## HgCl (I4/mmm)
HSE06+D3 results
calculated Eg (direct): 4.135 eV

## SrN3Br (P21/m, #11)
BEEF-vdW results
calculated Eg (direct): 4.147 eV

## In3BP4 (P-4m2, #115)
r²SCAN results
remark: without LO-TO splitting
highest Γ-point phonon frequency: 597 cm^-1

## Bi2As2STe5 (R3m, #160)
r²SCAN results
remark: doubtful: it includes the strain energy of another functional's geometry
formation energy: -0.11 eV atom⁻¹

## InAl5N6 (P31m, #157)
HSE06+BSE results
index of refraction n at a wavelength of 589 nm accounting for electron-hole attraction: 2.296

## Be3ZnSe4 (P-43m, #215), +0.5% equibiaxial strain in (110)
PBEsol results
volume: 18.3 Å^3/atom

## LaMn2Ge2N (Cmmm), +2% biaxial strain in the (001) plane, other dimensions held
r²SCAN results
N(E) within ~0.4 eV of EF: 0.505 states/eV per atom
highest zone-center phonon frequency of the computed cell: 343.3 cm^-1
highest spin magnetic moment among all atomic sites: 3.292 Bohr magnetons
energy relative to the unstrained structure: 9.054 meV atom⁻¹
average of the two in-plane principal stresses (tension taken as positive): 4.172 GPa

## LaCu2InO4 (P-3m1, #164), -3% equibiaxial strain in (0001)
HISS+SOC results
remark: without LO-TO splitting
highest Γ-point phonon frequency: 742 cm^-1

## Al2N (R-3m, #166)
HSE06+D3(BJ) results
calculated bandgap energy: 0.00 eV

## Cd4Mg2Se3STe2 (C2)
r²SCAN results
me*: 0.15 mₑ

## LaPtIn3 (I4mm), -1% biaxial strain in the (001) plane
HSE06 results
calculated bandgap energy: 0.00 eV

## RbCaH2F (P4/mmm, #123)
PET-MAD-S 1.6+D3(BJ) (machine-learned potential) results
volume: 17.7 Å^3/atom

## HfZr2S6 (P-31m, #162)
r2SCAN+D3(BJ) results
crystallographic density Dx: 4.532 g/cc
average nearest-neighbor distance: 2.541 Å
unit-cell edge length a: 6.327 Å
c: 5.847 Å
average bond length from Hf to its 6 closest atoms: 2.535 Å
average bond length from Zr to its 6 closest atoms: 2.562 Å

## Rb3ClBr2 (P-3m1, #164)
r²SCAN results
lowest zone-centre optic mode frequency (negative when imaginary): 48.55 cm^-1

## HfP2 (P4/nmm, #129)
PBEsol results
formation energy: -1.01 eV atom⁻¹

## ZrVS4 (P2/m, #10)
vdW-DF-C09 results
volume: 18.9 Å^3/atom

## WMn2Ga (P4/mmm, #123)
MACE-MPA-0 (machine-learned potential) results
highest zone-center phonon frequency of the computed cell: 230.8 cm^-1

## NbNi2Cu (P4/mmm, #123), lattice fixed to that of NbIr2Cu
r²SCAN results
calculated bandgap energy: 0.00 eV

## AlB2 (P6/mmm, #191)
HISS results
N(E) within ~0.2 eV of EF: 0.102 states/eV per atom

## PdGe2 (Pnnm, #58)
PBEsol results
electrical resistivity at 300 K: 18.6 μΩ-cm

## Rb2GeSeTe (P21/m, #11)
PBEsol results
Rb-site bond distance averaged over the first neighbor shell: 3.480 Å

## BAlPSb (R3m, #160)
LDA results
formation energy: -0.11 eV atom⁻¹

## Fr2K2BrCl3 (Pm, #6)
r²SCAN results
average bond length from Cl to its 6 closest atoms: 3.389 Å
average bond length from Br to its 6 closest atoms: 3.463 Å

## ScTiInAl (I4/mmm, #139)
r²SCAN results
net spin moment: 0.45 Bohr magnetons per atom